monoclinic SnSi₂O₆ (C2, no. 5), (001)-plane biaxial strain: -0.8% by DFT (PBE) => mh* (harmonic average over directions) 2.919 mₑ
cubic ordered Ba₀.₅Sr₀.₅TiO₃ (Fm3̄m, no. 225), (001)-plane biaxial strain: +1% by GLLB-SC (remark: doubtful) => mh* (harmonic average over directions) 1.312 mₑ
orthorhombic ZnSiN2 (Pna21) by mBJ (remark: doubtful) => mh* (harmonic average over directions) 1.447 mₑ
tetragonal Ba₈P₄OH₂ (I4/mmm, no. 139) by revPBE+D3(BJ) => mh* (harmonic average over directions) 0.333 mₑ
rhombohedral HfSiC₂ (R3m, no. 160) by DFT (PBE) (remark: doubtful) => mh* (harmonic average over directions) 1.381 mₑ
rhombohedral ordered CdS₀.₈Se₀.₂ (R3m, no. 160) by DFT (PBE) => mh* (harmonic average over directions) 0.344 mₑ
rhombohedral AlFeBi₂O₆ (R3, no. 146), (0001)-plane biaxial strain: +3% by DFT (r2SCAN) (remark: not the ground state; doubtful: two programs disagree under PBEsol) => mh* (harmonic average over directions) 2.095 mₑ, elastic strain energy 21.58 meV/atom
trigonal Al₂GaN₃ (P3m1, no. 156), (0001)-plane biaxial strain: +1% by SCAN => mh* (harmonic average over directions) 0.741 mₑ
Ca2SO (P4/mmm) by DFT (r2SCAN) => mh* (harmonic average over directions) 0.798 mₑ
monoclinic TiSiO₄ (titanium orthosilicate) (C2, no. 5), at a pressure of 4 GPa by DFT (PBEsol) (remark: doubtful) => mh* (harmonic average over directions) 3.136 mₑ
trigonal Al₃PAs₂ (P3m1, no. 156) by DFT (PBEsol) => mh* (harmonic average over directions) 0.269 mₑ, arithmetic mean of the Voigt and Reuss shear moduli 41.42 GPa, VRH-averaged elastic modulus E 105.3 GPa, elastic stiffness coefficient c11 140.2 GPa, elastic stiffness coefficient c12 49.50 GPa
tetragonal SnScSe₂I (I4̄m2, no. 119) by AM05 => mh* (harmonic average over directions) 0.209 mₑ
tetragonal ordered ZnSe₀.₄Te₀.₆ (I4̄m2, no. 119) by DFT (PBE) => mh* (harmonic average over directions) 0.182 mₑ, arithmetic mean of the Voigt and Reuss shear moduli 23.83 GPa, VRH-averaged elastic modulus E 61.32 GPa, elastic stiffness coefficient c11 86.03 GPa, elastic stiffness coefficient c12 21.16 GPa
tetragonal ordered Cs₀.₅Rb₀.₅H (P4/mmm, no. 123) by TPSS => mh* (harmonic average over directions) 0.801 mₑ
monoclinic GaAsP₂S₆ (P2₁, no. 4) by SCAN => mh* (harmonic average over directions) 0.685 mₑ
trigonal ordered Hg₀.₅Zn₀.₅S (P3m1, no. 156), ε_biax = +2% in the (112̄0) plane, all other strains zero by DFT (PBE) => mh* (harmonic average over directions) 0.167 mₑ